rhombohedral Al2O3(0001) covered by trigonal HfS2(0001) was studied in r2SCAN+rVV10, where its W_sep equals 0.44 J m⁻², its shortest interatomic distance across the interface equals 2.63 Å and its interface dipole potential equals -0.29 eV.
trigonal Ni2In3(01-11) covered by hexagonal Ho(0001) was studied in r2SCAN+rVV10, where its W_sep equals 2.70 J m⁻², its shortest interatomic distance across the interface equals 2.63 Å and its work function of Ho minus that of Ni2In3 equals -0.89 eV.